{"compound": "B2 AlCo", "space_group": "Pm-3m", "method": "HSEsol", "volume per atom [Å3/atom]": 11.4}
{"compound": "YCd4O10B3", "space_group": "Cm", "system": "geometry optimized with r2SCAN", "method": "r²SCAN0", "calculated direct band gap [eV]": 5.00}